Calculated properties

According to r2SCAN+rVV10, the α-Al(111)/monoclinic MnPS3(001) interface has a shortest nearest-neighbour distance across the interface of 3.22 Å and an interfacial dipole energy of -0.0605 eV.
According to r2SCAN+rVV10, the tetragonal ZrS(001)/4H SiC(11-20) interface has a shortest nearest-neighbour distance across the interface of 2.26 Å and an interfacial dipole energy of -1.15 eV.
According to r2SCAN+rVV10, the hexagonal NbN(10-10)/monoclinic Cu2SiS3(010) interface has a shortest nearest-neighbour distance across the interface of 1.77 Å and an interfacial dipole energy of 0.435 eV.
At the r2SCAN+rVV10 level, the α-Al(111)/orthorhombic AgCu2PS4(010) interface shows a shortest nearest-neighbour distance across the interface of 2.30 Å and an interfacial dipole energy of -0.550 eV.
At the r2SCAN+rVV10 level, the hexagonal NbN(10-11)/rhombohedral Bi2Te2Se(0001) interface shows a shortest nearest-neighbour distance across the interface of 2.78 Å and an interfacial dipole energy of -0.135 eV.
At the r2SCAN+rVV10 level, the orthorhombic BaAg2(112)/antiperovskite Sr3BiN(110) interface, fit 2 shows a shortest nearest-neighbour distance across the interface of 2.59 Å and an interfacial dipole energy of 1.12 eV.
According to r2SCAN+rVV10, the L12 NbIr3(100)/rhombohedral RbLaS2(10-14) interface has a shortest nearest-neighbour distance across the interface of 2.45 Å and an interfacial dipole energy of 2.58 eV.
According to r2SCAN+rVV10, the MoSi2-type TaNi2(001)/trigonal Mg3Nb6O11(01-12) interface has a shortest nearest-neighbour distance across the interface of 1.87 Å and an interfacial dipole energy of 2.00 eV.